rev-vdW-DF2 predicts that the band of the bend of OH bonded to Hf and Si (one mode per cell) at the reacting site after the step Si-O-H* + HfCl4 → Si-O-HfCl3* + HCl (earlier: SiCl4 binds at O-H and loses Cl as HCl, then H2O replaces the grafted group's Cl with OH, releasing HCl (three times)) on α-cristobalite SiO2(101) slab bearing 4.9 single silanols (≡Si-OH) per square nanometer of surface (computational cell 1.6 nm² in area) (remark: such values missed their lab check in r2SCAN+rVV10; the product may have lower forms) has a harmonic normal-mode frequency of 1066 cm^-1.